First-principles data

Within HSE06@PBE, a PdSr2O3(001) slab (space group Immm, #71) (12.7 Å slab) is found to have a calculated E_g^dir of 2.206 eV. an ordered GeS0.5Te0.5(11-20) slab (space group R3m, #160) (10.0 Å slab) was studied in DFT (PBEsol), where its EA equals 4.17 eV. Within PET-OMat-S (machine-learned potential), the (100) surface of InGaAs2 (space group Pmn21) (8.3 Å film) is found to have a surface formation energy of 0.40 J/m². a rutile GeO2(001) slab (space group P42/mnm, #136) (7.2 Å slab) was studied in DFT (PBEsol), where its valence band maximum below the vacuum level equals 7.03 eV.